| Compound | Space group | Functional | Calculated excess of the optical onset over the energy gap [eV] | Lowest photon energy with direct absorption coefficient α_dir ≥ 10 μm⁻¹ [eV] | Direct absorption coefficient at 589 nm [per μm] | Limiting efficiency of a 0.5-micrometre-thick solar cell based on the direct absorption spectrum [%] |
|---|---|---|---|---|---|---|
| Al4BaTe7 | Pmn21 | r2SCAN+rVV10 shifted to the HSE06 gap | 0.43 | 3.13 | 0.00 | 10.4 |
| lithium chromate(V) | Pc | r2SCAN+U shifted to the HSE06 gap | 0.14 | 2.64 | 0.00 | 5.8 |
| TiFeBi2O6 | C2/c | r2SCAN+U shifted to the HSE06 gap | 0.41 | 3.71 | 0.030 | 11.8 |
| NbMnSr2O6 | C2/c | r2SCAN+U shifted to the HSE06 gap | 0.13 | 3.16 | 0.00 | 6.6 |